ordered Cd₀.₈Zn₀.₂S₀.₄Se₀.₆ in Imm2, orthorhombic
functional: PET-OMat-S+D3(BJ) (machine-learned potential)
formation enthalpy: -0.62 eV atom⁻¹

La2Co2Al in P4/mbm
functional: PBE
formation enthalpy: -0.18 eV atom⁻¹